Simulation summary

TaB2F8 (C2/m, #12); rev-vdW-DF2; volume per atom 13.7 Å3/atom